Simulation summary

## Tl2SnAs2Se6 (P-3, no. 147)
r²SCAN, averaged at 300 K results
mean hole mass: 0.93 mₑ

## NaCuO2 (C2/m, no. 12)
r²SCAN, averaged at 300 K results
mean hole mass: 3.111 mₑ

## BaCaSn2O6 (Pmc2_1, no. 26)
a calculation of effective masses (r²SCAN on HSE06's structure, without spin-orbit coupling) results
mean hole mass: 2.66 mₑ
density-of-states mass of the electrons: 0.37 mₑ
electron mass in the lightest direction: 0.34 mₑ
electron mass in the heaviest direction: 0.41 mₑ
electrons' distance to the next band at their edge: 2.96 eV
density-of-states mass of the holes: 4.61 mₑ

## KLaCd2O4 (P-3m1)
r²SCAN, averaged at 300 K results
mean hole mass: 1.87 mₑ

## NaTlO2 (R-3m)
r²SCAN, averaged at 300 K results
mean hole mass: 2.75 mₑ

## In3P2SBr (Pmn2_1, no. 31)
r²SCAN+rVV10, averaged at 300 K results
mean hole mass: 1.04 mₑ

## Cu3AuI4 (P-43m, no. 215)
r²SCAN+D4, averaged at 300 K results
mean hole mass: 0.82 mₑ

## BaTeO3 (Pna2_1, no. 33)
r²SCAN, averaged at 300 K results
mean hole mass: 1.44 mₑ

## Sr2AlSbO6 (I4/m, no. 87)
a calculation of effective masses (r²SCAN on HSE06's structure, without spin-orbit coupling) results
mean hole mass: 1.59 mₑ
density-of-states mass of the electrons: 0.35 mₑ
electron mass in the lightest direction: 0.34 mₑ
electron mass in the heaviest direction: 0.35 mₑ
electrons' distance to the next band at their edge: 2.83 eV
density-of-states mass of the holes: 4.17 mₑ

## NaSr2SbO (Pmma)
r²SCAN, averaged at 300 K results
mean hole mass: 0.45 mₑ

## Cs2Al2As2O7 (P-3m1, no. 164)
a calculation of effective masses (r²SCAN on HSE06's structure, without spin-orbit coupling) results
mean hole mass: 8.49 mₑ
density-of-states mass of the electrons: 1.75 mₑ
electron mass in the lightest direction: 0.86 mₑ
electron mass in the heaviest direction: 1.36 mₑ
electrons' distance to the next band at their edge: 1.15 eV
density-of-states mass of the holes: 17.89 mₑ

## GaSbO4 (P2/c, no. 13)
a calculation of effective masses (r²SCAN on HSE06's structure, without spin-orbit coupling) results
mean hole mass: 4.09 mₑ
density-of-states mass of the electrons: 0.24 mₑ
electron mass in the lightest direction: 0.23 mₑ
electron mass in the heaviest direction: 0.26 mₑ
electrons' distance to the next band at their edge: 3.87 eV
density-of-states mass of the holes: 8.68 mₑ

## WMo3Se2S6 (P-6m2, no. 187)
r²SCAN+D4, averaged at 300 K results
mean hole mass: 0.81 mₑ

## NaAg3Br4 (Pm-3m, no. 221)
r²SCAN+rVV10, averaged at 300 K results
mean hole mass: 0.77 mₑ

## BaZnInP2 (R-3m)
r²SCAN, averaged at 300 K results
mean hole mass: 0.274 mₑ

## CsNaSn2O3 (R32, no. 155)
r²SCAN+rVV10, averaged at 300 K results
mean hole mass: 0.41 mₑ